Relaxed structures from a DFT study of MgCp2 adsorbed on β-Si3N4(0001) with 6.0 NH2 and 6.0 NH per nm²

They can include metastable forms and reference structures, such as a clean host or a free molecule. Learned potentials proposed many of the starting structures, and made any amorphous part.

A slab (C10H55MgN69Si45), relaxed in r2SCAN+rVV10 with the first 60 atoms held:
180
Lattice="13.1581 0 0 -6.5791 11.3953 0 0 0 30" pbc="T T F"
H 10.907 0.976 5
H 6.859 1.361 5
H 1.971 1.461 5
H 4.328 4.775 5
H 0.28 5.159 5
H 8.55 5.26 5
H -2.251 8.573 5
H 6.859 8.957 5
H 1.971 9.058 5
H 4.546 1.866 5.36
H -0.657 2.727 5.36
H 9.268 3.005 5.359
H -2.033 5.664 5.36
H 5.922 6.525 5.36
H 2.689 6.803 5.359
H 4.546 9.463 5.36
H -0.657 10.323 5.36
H -3.89 10.602 5.359
N 8.772 0 6.197
Si 10.487 0.212 6.197
Si 7.731 1.379 6.197
Si 1.52 2.207 6.197
N -0.203 2.392 6.197
N 4.609 2.426 6.197
N 8.752 2.779 6.197
N 2.193 3.798 6.197
Si 3.908 4.011 6.197
Si 1.152 5.177 6.197
Si 8.099 6.006 6.197
N -1.97 6.225 6.197
N 6.376 6.191 6.197
N 2.173 6.577 6.197
N -4.386 7.597 6.197
Si -2.672 7.809 6.197
Si 7.731 8.975 6.197
Si 1.52 9.804 6.197
N -0.203 9.989 6.197
N 4.609 10.023 6.197
N -4.406 10.375 6.197
N 4.386 0 7.649
N 10.985 1.02 7.649
N 1.97 1.372 7.649
N 6.782 1.406 7.649
Si 5.059 1.591 7.649
Si -1.152 2.42 7.649
Si 9.251 3.586 7.649
N -2.193 3.799 7.649
N 4.406 4.818 7.649
N 0.203 5.205 7.649
N 8.549 5.171 7.649
Si -1.52 5.389 7.649
Si 5.427 6.218 7.649
Si 2.672 7.384 7.649
N 4.386 7.597 7.649
N -2.173 8.617 7.649
N 1.97 8.969 7.649
N 6.782 9.003 7.649
Si 5.059 9.188 7.649
Si -1.152 10.017 7.649
Si -3.908 11.183 7.649
Si 10.492 0.196 9.097
Si 7.74 1.388 9.099
Si 1.506 2.206 9.108
N -0.218 2.389 9.096
N 4.613 2.411 9.101
N 8.758 2.792 9.091
N 2.192 3.796 9.133
Si 3.912 4 9.104
Si 1.16 5.188 9.101
Si 8.083 6.008 9.101
N -1.96 6.213 9.093
N 6.357 6.186 9.097
N 2.184 6.587 9.093
N -4.388 7.599 9.127
Si -2.666 7.796 9.101
Si 7.738 8.99 9.104
Si 1.505 9.803 9.101
N -0.22 9.988 9.095
N 4.618 10.007 9.095
N -4.401 10.396 9.101
N 2.193 11.393 9.124
N 10.989 0.998 10.547
Si -1.174 2.407 10.55
Si 9.246 3.609 10.547
N 1.944 1.381 10.581
N 6.798 1.412 10.551
Si 5.08 1.584 10.557
N -2.193 3.801 10.637
N 4.399 4.801 10.562
N 0.219 5.217 10.555
N 8.531 5.179 10.554
Si -1.501 5.386 10.553
Si 5.415 6.202 10.56
Si 2.671 7.398 10.554
N 4.389 7.596 10.649
N -2.173 8.599 10.555
N 1.951 8.968 10.552
N 6.798 9.02 10.56
Si 5.078 9.182 10.557
Si -1.166 10.001 10.555
Si -3.913 11.201 10.566
N -2.193 11.394 10.656
N -0.182 2.425 11.942
N 4.57 2.461 11.935
N 8.757 2.731 11.922
N -2.017 6.248 11.93
N 6.422 6.211 11.941
N 2.179 6.522 11.934
N -0.158 10.008 11.935
N 4.569 10.051 11.938
Si 10.469 0.222 12.007
Si 7.742 1.365 12.006
Si 1.502 2.232 12.032
Si 3.896 4.028 12.033
Si 1.141 5.17 12.024
Si 8.119 6.005 12.023
Si -2.68 7.818 12.019
Si 7.723 8.958 12.027
Si 1.537 9.797 12.016
N -4.404 10.328 11.956
N 2.189 3.797 12.199
N -4.386 7.598 12.182
N 2.189 11.385 12.158
H 9.509 2.691 12.609
H -0.531 3.103 12.617
H -2.419 5.617 12.621
H 2.924 6.493 12.629
H 6.08 6.882 12.628
H 4.15 9.421 12.622
H -3.644 10.26 12.636
H -0.508 10.668 12.624
H 4.543 1.883 12.765
H 1.456 0.391 13.368
N 10.873 1.139 13.4
N 6.778 1.34 13.428
N 4.335 4.913 13.444
N 0.139 5.111 13.419
N 8.689 5.176 13.425
N -2.234 8.71 13.423
N 6.724 8.892 13.434
N 2.101 8.977 13.426
N 1.788 1.344 13.547
H 11.839 1.337 13.607
H 8.388 4.225 13.577
H 5.309 5.135 13.589
H -0.517 5.859 13.582
H 1.782 8.032 13.583
H -1.255 8.899 13.583
H 6.04 9.623 13.568
H 2.787 1.196 13.732
H 6.285 2.181 13.685
H 7.189 0.918 14.248
H 10.347 0.933 14.235
H 3.885 4.612 14.297
H 0.589 4.806 14.27
H 8.672 5.712 14.281
H -2.698 8.436 14.277
H 7.212 8.679 14.293
H 2.073 9.521 14.276
H -1.772 11.355 14.265
H -1.176 3.139 14.771
C 4.274 0.362 15.114
H 4.942 2.492 15.188
C 4.335 1.689 15.58
Mg 1.372 1.767 15.64
C -0.722 2.791 15.686
H -3.482 10.008 15.817
H 11.696 0.686 15.901
C -3.216 11.051 15.918
C 12.269 1.515 16.289
H 0.347 4.612 16.422
C 0.082 3.573 16.557
C 3.463 1.814 16.684
C 2.867 0.531 16.904
H 3.39 2.667 17.346
C -0.216 1.531 17.534
C 0.38 2.792 17.699
H 2.258 0.257 17.752
H -0.157 0.703 18.225
H 0.982 3.103 18.539

A slab (C10H55MgN69Si45), relaxed in r2SCAN+rVV10 with the first 60 atoms held:
180
Lattice="13.1581 0 0 -6.5791 11.3953 0 0 0 30" pbc="T T F"
H 10.907 0.976 5
H 6.859 1.361 5
H 1.971 1.461 5
H 4.328 4.775 5
H 0.28 5.159 5
H 8.55 5.26 5
H -2.251 8.573 5
H 6.859 8.957 5
H 1.971 9.058 5
H 4.546 1.866 5.36
H -0.657 2.727 5.36
H 9.268 3.005 5.359
H -2.033 5.664 5.36
H 5.922 6.525 5.36
H 2.689 6.803 5.359
H 4.546 9.463 5.36
H -0.657 10.323 5.36
H -3.89 10.602 5.359
N 8.772 0 6.197
Si 10.487 0.212 6.197
Si 7.731 1.379 6.197
Si 1.52 2.207 6.197
N -0.203 2.392 6.197
N 4.609 2.426 6.197
N 8.752 2.779 6.197
N 2.193 3.798 6.197
Si 3.908 4.011 6.197
Si 1.152 5.177 6.197
Si 8.099 6.006 6.197
N -1.97 6.225 6.197
N 6.376 6.191 6.197
N 2.173 6.577 6.197
N -4.386 7.597 6.197
Si -2.672 7.809 6.197
Si 7.731 8.975 6.197
Si 1.52 9.804 6.197
N -0.203 9.989 6.197
N 4.609 10.023 6.197
N -4.406 10.375 6.197
N 4.386 0 7.649
N 10.985 1.02 7.649
N 1.97 1.372 7.649
N 6.782 1.406 7.649
Si 5.059 1.591 7.649
Si -1.152 2.42 7.649
Si 9.251 3.586 7.649
N -2.193 3.799 7.649
N 4.406 4.818 7.649
N 0.203 5.205 7.649
N 8.549 5.171 7.649
Si -1.52 5.389 7.649
Si 5.427 6.218 7.649
Si 2.672 7.384 7.649
N 4.386 7.597 7.649
N -2.173 8.617 7.649
N 1.97 8.969 7.649
N 6.782 9.003 7.649
Si 5.059 9.188 7.649
Si -1.152 10.017 7.649
Si -3.908 11.183 7.649
Si 10.493 0.197 9.098
Si 7.74 1.389 9.099
Si 1.506 2.206 9.108
N -0.218 2.388 9.096
N 4.613 2.411 9.101
N 8.758 2.792 9.091
N 2.192 3.796 9.133
Si 3.912 4 9.104
Si 1.16 5.188 9.1
Si 8.083 6.008 9.101
N -1.961 6.213 9.092
N 6.358 6.186 9.097
N 2.184 6.588 9.093
N -4.387 7.599 9.128
Si -2.666 7.796 9.101
Si 7.738 8.99 9.104
Si 1.506 9.804 9.101
N -0.22 9.988 9.095
N 4.619 10.008 9.095
N -4.401 10.396 9.101
N 2.194 11.393 9.125
N 10.989 0.998 10.549
Si -1.174 2.407 10.549
Si 9.246 3.609 10.547
N 1.944 1.381 10.581
N 6.798 1.413 10.553
Si 5.08 1.583 10.557
N -2.194 3.8 10.635
N 4.4 4.8 10.563
N 0.22 5.218 10.553
N 8.53 5.179 10.554
Si -1.501 5.384 10.55
Si 5.416 6.202 10.561
Si 2.673 7.399 10.553
N 4.391 7.596 10.648
N -2.172 8.598 10.554
N 1.953 8.969 10.552
N 6.799 9.021 10.561
Si 5.079 9.183 10.558
Si -1.165 10 10.555
Si -3.913 11.201 10.567
N -2.193 11.393 10.656
N -0.183 2.427 11.942
N 4.567 2.459 11.934
N 8.758 2.731 11.923
N -2.02 6.244 11.926
N 6.422 6.211 11.942
N 2.182 6.523 11.932
N -0.155 10.011 11.933
N 4.569 10.051 11.939
Si 10.472 0.223 12.011
Si 7.742 1.365 12.008
Si 1.502 2.235 12.03
Si 3.896 4.027 12.034
Si 1.142 5.173 12.021
Si 8.119 6.005 12.023
Si -2.679 7.815 12.018
Si 7.724 8.958 12.028
Si 1.539 9.799 12.016
N -4.404 10.329 11.957
N 2.189 3.799 12.198
N -4.385 7.598 12.182
N 2.191 11.387 12.163
H 9.509 2.693 12.611
H -0.531 3.108 12.615
H -2.42 5.612 12.619
H 2.925 6.494 12.628
H 6.081 6.883 12.629
H 4.152 9.42 12.623
H -3.647 10.265 12.64
H -0.505 10.673 12.622
H 4.537 1.878 12.764
H 1.441 0.401 13.375
N 10.879 1.136 13.409
N 6.772 1.342 13.428
N 4.339 4.906 13.447
N 0.139 5.119 13.413
N 8.688 5.176 13.426
N -2.219 8.698 13.42
N 6.724 8.891 13.434
N 2.1 8.976 13.425
N 1.783 1.352 13.548
H 11.843 1.34 13.615
H 8.386 4.226 13.579
H 5.313 5.128 13.589
H -0.517 5.869 13.574
H 1.781 8.031 13.58
H -1.239 8.891 13.565
H 6.041 9.622 13.567
H 2.78 1.19 13.734
H 6.275 2.183 13.677
H 10.358 0.916 14.245
H -1.795 11.292 14.22
H 7.182 0.925 14.251
H 3.893 4.599 14.301
H 0.588 4.815 14.263
H 8.673 5.713 14.281
H -2.665 8.413 14.28
H 7.212 8.68 14.293
H 2.067 9.519 14.277
H -1.158 3.202 14.776
C 4.241 0.268 15.075
H 4.99 2.359 15.303
C 4.334 1.561 15.624
Mg 1.369 1.785 15.637
H -3.611 9.926 15.626
C -0.691 2.879 15.693
C -3.301 10.946 15.807
H 11.653 0.818 16.015
H 0.464 4.688 16.33
C -0.887 1.637 16.353
C 0.168 3.664 16.508
C 3.436 1.652 16.708
C 2.782 0.383 16.828
H 3.379 2.462 17.422
H 2.136 0.082 17.64
C -0.179 1.676 17.578
C 0.469 2.919 17.674
H -0.13 0.877 18.303
H 1.103 3.243 18.485
